First-principles data

BaRu2Sb2 (I4/mmm) by r2SCAN => density 7.859 g/cm³, mean distance to the nearest neighbour 2.791 Å, lattice constant a 4.465 Å, lattice constant c 12.36 Å, mean distance from the Ru site to its 4 nearest neighbours 2.580 Å
MoRh$_{2}$Pt (Pmm2), uniaxial strain ε = +2.25% along [010] by PBEsol => density of states within about 0.2 eV of the Fermi level 1.070 states/eV per atom, mean Fermi velocity 3.599 10⁵ m/s, energy relative to the unstrained cell 8.457 meV/atom, uniaxial stress, positive in tension 8.478 GPa
Pb$_{2}$SnZrO$_{6}$ (P4/mmm) by PBEsol => calculated band gap 2.3 eV
LaMn2GeSi (I4mm), no spin by r2SCAN => density of states within about 0.4 eV of the Fermi level 1.237 states/eV per atom